When the first-order saddle point on the gas-phase protolysis pathway from WBr₄F + HF to WBr₃F₂ + HBr (doublet path) is calculated with ωB97X-D3(BJ), the length of the breaking W–Br bond is 2.72 Å, the Mayer bond order for the W-Br bond being cleaved is 0.49, the length of the breaking H–F bond is 1.34 Å, the Mayer bond order for the H-F bond being cleaved is 0.26, the W-F distance (forming bond) is 2.05 Å and the MBO(W···F) for the bond being formed is 0.58.
When the TS for the homogeneous vapor-phase exchange of ligands that converts WBr₅ and Al(CH₃)₃ into W(CH₃)Br₄ and Al(CH₃)₂Br (doublet path) is calculated with ωB97X-V, the length of the breaking W–Br bond is 2.53 Å, the Mayer bond order for the W-Br bond being cleaved is 0.87, the length of the breaking Al–C bond is 1.99 Å, the Mayer bond order for the Al-C bond being cleaved is 0.97, the W-C distance (forming bond) is 3.51 Å and the MBO(W···C) for the bond being formed is 0.12.
We ran ωB97X-D3(BJ) on the gas-phase proton-transfer reaction WBr₃F₂ + HF → WBr₂F₃ + HBr and found that its length of the first reactant's tungsten–bromine bond undergoing reaction is 2.36 Å, its Mayer's bond order for the reacting tungsten-bromine bond in the first-listed reactant is 1.25, its W partial charge in the first reactant (Hirshfeld scheme) is 0.62 e, its separation between the H and F atoms of the second reactant's reacting bond is 0.93 Å and its Mayer bond order in reactant 2 of the H–F bond involved in the reaction is 0.97.